Computed values

crystal  system  functional  remark  result
amorphous Ga2O3 (a-Ga2O3)  O atom (bonded to 2 Ga; 3.05 Å from the defect) at an O vacancy holding one H (charge -1; as H on metal; the missing O was bonded to 3 Ga; nearest metals Ga at 1.6 Å, Ga at 1.9 Å, Ga at 2.1 Å, Ga at 3.2 Å and Ga at 3.4 Å)  HSE06 on r²SCAN geometries  such values missed their lab check; a learned potential made the glass; metals trap two of the electrons  ¹⁷O QCC (C_Q) -6.34 MHz
OH⁻ cleavage of Si-O in Si(CH2CH2CF3)(OH)2-OSiH3(aq), a cluster model of a low-κ film or a silane monolayer  3 additional explicit water molecules, 1 M etchant, associative mechanism  PBE0-D3(BJ)/SMD//B3LYP-D4  this method missed its lab check; the change with temperature is unreliable  log10 of the pseudo-first-order Eyring rate constant per bond in s⁻¹ at 80 °C and 1 mol/L etchant 3.5